Formula	Space group	Functional	Result
Ca₂ScHfBi₄	No. 10	r2SCAN+rVV10	nearest neighbours (Hf–Bi) 2.98 Å; nearest neighbours (Sc–Bi) 3.00 Å; nearest neighbours (Ca–Bi) 3.19 Å
NbRhIr₂	No. 123	DFT-r2SCAN	nearest neighbours (Nb–Ir) 2.75 Å; nearest neighbours (Rh–Ir) 2.75 Å
Rb₂ZrCl₈	No. 12	r2SCAN+rVV10	nearest neighbours (Cl–Cl) 2.06 Å; nearest neighbours (Zr–Cl) 2.47 Å; nearest neighbours (Rb–Cl) 3.15 Å
Zr₂CuSi₄	No. 63	DFT-r2SCAN	nearest neighbours (Cu–Si) 2.38 Å; nearest neighbours (Si–Si) 2.40 Å; nearest neighbours (Zr–Si) 2.72 Å
CoIrCuGe	No. 216	DFT-r2SCAN	nearest neighbours (Co–Ge) 2.54 Å; nearest neighbours (Ir–Cu) 2.54 Å
MgRu₂Ge	No. 225	DFT-r2SCAN	nearest neighbours (Mg–Ru) 2.62 Å; nearest neighbours (Ru–Ge) 2.62 Å
TaRu6Ga5	Cmmm	DFT-r2SCAN	nearest neighbours (Ru–Ga) 2.57 Å; nearest neighbours (Ta–Ru) 2.65 Å
La₂Pd₄GaSn	No. 164	DFT-r2SCAN	nearest neighbours (Pd–Ga) 2.70 Å; nearest neighbours (Pd–Sn) 2.73 Å; nearest neighbours (La–Pd) 2.97 Å